At the PBEsol on HSE06 geometries level, the Fe_Ga–Li_Ga center in wurtzite GaN (space group P63mc) (charge -1, spin 3, about Cs symmetry, nucleus: Li with 3 N at 1.96 to 2.00 Å, part of the defect, 3.21 Å from the atom with the most spin) (remark: a state with opposed spins is lower; not HSE06's ground state; not a gapped ground state in this method) shows an a_iso(⁷Li) of 0.56 MHz, a ⁷Li dipolar hyperfine coupling T (A∥ = a_iso + 2T) of -0.57 MHz, a ⁷Li quadrupole coupling constant (QCC) of -0.28 MHz and a spin density integrated over the atom's Voronoi cell of 0.036 electrons.
According to r²SCAN on HSE06 geometries, Li on Al's site next to Ti on Al's site in wurtzite AlN (space group P63mc) (charge +1, spin 1, about C1 symmetry, nucleus: Li with 4 N at 1.91 to 2.28 Å, part of the defect, 2.16 Å from the atom with the most spin) (remark: the ground state is unsure) has an a_iso(⁷Li) of -7.41 MHz, a ⁷Li dipolar hyperfine coupling T (A∥ = a_iso + 2T) of -1.51 MHz, a ⁷Li quadrupole coupling constant (QCC) of 0.34 MHz and a spin density integrated over the atom's Voronoi cell of 0.066 electrons.